{"compound": "ordered Hg₀.₈Cd₀.₂Se₀.₄Te₀.₆", "space_group": "Imm2, orthorhombic", "method": "r2SCAN meta-GGA", "maximum distance from Hg to its first-shell neighbors [Å]": 2.835}